Calculated properties

Calculations on CIN (space group Pmmn) with rev-vdW-DF2 yield a formation energy of 0.40 eV per atom. Experiment gives CIN (R3m) a formation enthalpy of 39.71 kcal/mol (298 K).

Calculations on NiVSb2 (space group P63/mmc) with optB86b-vdW (remark: doubtful: it includes the strain energy of another functional's geometry) yield a formation energy of -0.07 eV per atom.

Calculations on Mn₂Fe₃GaS₈ (space group R3̄m) with MACE-MPA-0 (machine-learned potential) yield a formation energy of -0.43 eV per atom.

Calculations on B6P3AsSb2 (space group P3m1) with LAK yield a formation energy of 0.01 eV per atom.